Calculated properties

Task: estimate the r2SCAN+rVV10 result for HfO2, tetragonal, S.G. P42/nmc, cation sites 12.5% Y and 6.25% Mo (fully relaxed, single Hf26Y4Mo2O64 SQS) (remark: the tetragonal cell is distorted, and is tetragonal only on average).
Answer: mean Bader charge of Y 2.26 e, mean Bader charge of Hf 2.74 e, mean Bader charge of Mo 2.85 e and mean Bader charge of O -1.34 e

Task: estimate the r2SCAN+rVV10 result for monoclinic (P21/c) Hf0.5Zr0.5O2 with Y on 12.5% of the cation sites and F on 6.25% of the anion sites (stress-free, one quasi-random Hf14Zr14Y4O60F4 cell).
Answer: mean Bader charge of Y 2.25 e, mean Bader charge of Hf 2.72 e, mean Bader charge of Zr 2.68 e, mean Bader charge of O -1.36 e and mean Bader charge of F -0.81 e